BiTlLiCs in No. 160
functional: PBEsol
reciprocal of the direction-averaged inverse hole effective mass: 0.344 m_0

Ni₉Pt₂Co in No. 123, -0.8% [100] uniaxial strain
functional: r2SCAN
N(E) within ~0.4 eV of EF: 1.106 states/eV per atom
near-EF spin polarization: -71.52 %
largest atomic spin magnetic moment: 2.047 μB
E_strained − E_unstrained: 0.395 meV per atom
uniaxial stress (+ tensile, − compressive): -1.345 GPa

Al₂Ti₅W in No. 115
functional: r2SCAN
volumetric mass density: 6.072 g/cc
⟨dNN⟩: 2.582 Å
unit cell dimension a: 5.058 Å
c: 5.100 Å
mean bond length between the Ti site and its 14 nearest neighbours: 2.952 Å

Zn₃Au₂Ni₃ in No. 115, +0.75% [001] uniaxial strain
functional: r2SCAN
unit cell dimension a: 3.741 Å
c: 7.583 Å
volumetric mass density: 11.99 g/cc
⟨dNN⟩: 2.626 Å
min. Au–1NN distance: 2.617 Å
longest Au–neighbour distance in the first coordination sphere: 2.710 Å